Computed values

According to G₀W₀@r2SCAN, with spin-orbit coupling where it matters, averaged at 300 K, over all directions, Ba1 O6 Sn1 Sr1 Zr1 (#216) has a mean effective mass of conduction electrons from one-shot GW of 0.352 m_e.

At the G₀W₀@r2SCAN, with spin-orbit coupling where it matters, averaged at 300 K, over all directions level, In4 Sn1 Te7 (#31) shows a mean effective mass of conduction electrons from one-shot GW of 0.522 m_e.

According to G₀W₀@r2SCAN, with spin-orbit coupling where it matters, averaged at 300 K, chalcopyrite magnesium germanium phosphide (start: r²SCAN, carriers: electrons) has a mean effective mass of conduction electrons from one-shot GW of 0.38 m_e.

At the G₀W₀@r2SCAN, with spin-orbit coupling where it matters, averaged at 300 K, over all directions level, Ag2 Mg1 Si1 Te4 (#121) shows a mean effective mass of conduction electrons from one-shot GW of 0.172 m_e.

At the G₀W₀@r2SCAN, with spin-orbit coupling where it matters, averaged at 300 K, over all directions level, As1 Nb1 O5 (#85) shows a mean effective mass of conduction electrons from one-shot GW of 0.91 m_e.

According to G₀W₀@r2SCAN, with spin-orbit coupling where it matters, averaged at 300 K, over all directions, SiTe (Cmc21) has a mean effective mass of conduction electrons from one-shot GW of 0.275 m_e.

At the G₀W₀@r2SCAN, with spin-orbit coupling where it matters, averaged at 300 K, over all directions level, Ba4 O12 Ti1 Zr3 (#123) shows a mean effective mass of conduction electrons from one-shot GW of 0.855 m_e.

According to G₀W₀@r2SCAN, with spin-orbit coupling where it matters, averaged at 300 K, over all directions, Ag2 Hg1 S1 Sn1 Te3 (#8) has a mean effective mass of conduction electrons from one-shot GW of 0.111 m_e.

According to G₀W₀@r2SCAN, with spin-orbit coupling where it matters, averaged at 300 K, over all directions, RbAg2AsO4 (I-42m) has a mean effective mass of conduction electrons from one-shot GW of 0.30 m_e.

At the G₀W₀@r2SCAN, with spin-orbit coupling where it matters, averaged at 300 K, over all directions level, Ag2 Ge1 Hg1 S3 Se1 (#8) shows a mean effective mass of conduction electrons from one-shot GW of 0.14 m_e.

According to G₀W₀@r2SCAN, with spin-orbit coupling where it matters, averaged at 300 K, over all directions, AgZn2AlS4 (I-42m) (start: r²SCAN, carriers: electrons) has a mean effective mass of conduction electrons from one-shot GW of 0.21 m_e.

According to G₀W₀@r2SCAN, with spin-orbit coupling where it matters, averaged at 300 K, N3 Sc1 Y2 (#164) (start: r²SCAN, carriers: electrons) has a mean effective mass of conduction electrons from one-shot GW of 0.24 m_e.

At the G₀W₀@r2SCAN, with spin-orbit coupling where it matters, averaged at 300 K, over all directions level, ordered CdTe0.2Se0.8 (#156) shows a mean effective mass of conduction electrons from one-shot GW of 0.125 m_e.

According to G₀W₀@r2SCAN, with spin-orbit coupling where it matters, averaged at 300 K, over all directions, tetragonal barium titanate has a mean effective mass of conduction electrons from one-shot GW of 0.719 m_e.

According to G₀W₀@r2SCAN, with spin-orbit coupling where it matters, averaged at 300 K, over all directions, Cd2 P4 Si1 Sn1 (#82) has a mean effective mass of conduction electrons from one-shot GW of 0.159 m_e.

At the G₀W₀@r2SCAN, with spin-orbit coupling where it matters, averaged at 300 K, over all directions level, Li2 Si1 Te4 Zn1 (#121) shows a mean effective mass of conduction electrons from one-shot GW of 0.298 m_e.

At the G₀W₀@r2SCAN, with spin-orbit coupling where it matters, averaged at 300 K, over all directions level, SrNb6O16 (Cm) shows a mean effective mass of conduction electrons from one-shot GW of 0.999 m_e.

According to G₀W₀@r2SCAN, with spin-orbit coupling where it matters, averaged at 300 K, over all directions, O9 Ta3 Y1 (#11) has a mean effective mass of conduction electrons from one-shot GW of 1.23 m_e.

At the G₀W₀@r2SCAN, with spin-orbit coupling where it matters, averaged at 300 K, over all directions level, ThGeO4 (thorium germanate) (#141) (start: r²SCAN, carriers: electrons) shows a mean effective mass of conduction electrons from one-shot GW of 0.32 m_e.

According to G₀W₀@r2SCAN, with spin-orbit coupling where it matters, averaged at 300 K, over all directions, P4 Si1 Sn1 Zn2 (#82) has a mean effective mass of conduction electrons from one-shot GW of 0.56 m_e.

According to G₀W₀@r2SCAN, with spin-orbit coupling where it matters, averaged at 300 K, over all directions, Bi1 In1 Se1 (#62) has a mean effective mass of conduction electrons from one-shot GW of 0.14 m_e.

At the G₀W₀@r2SCAN, with spin-orbit coupling where it matters, averaged at 300 K, over all directions level, Ba2InNbO6 (Fm-3m) shows a mean effective mass of conduction electrons from one-shot GW of 2.40 m_e.

At the G₀W₀@r2SCAN, with spin-orbit coupling where it matters, averaged at 300 K, over all directions level, O7 Sc2 Ti2 (#12) shows a mean effective mass of conduction electrons from one-shot GW of 4.107 m_e.

At the G₀W₀@r2SCAN, with spin-orbit coupling where it matters, averaged at 300 K, over all directions level, Cd4TeSe3 (Pmm2) shows a mean effective mass of conduction electrons from one-shot GW of 0.114 m_e.